- wurtzite AlN (P63mc), Hf on Al's site next to a vacancy of N, charge -1, spin 1/2, about C1 symmetry, nucleus: Al with 4 N at 1.87 to 1.90 Å, 5.28 Å from the atom with the most spin: PBEsol on HSE06 geometries e²qQ/h of ²⁷Al 2.09 MHz, integrated spin magnetization in the atom's Voronoi volume 0.011 electrons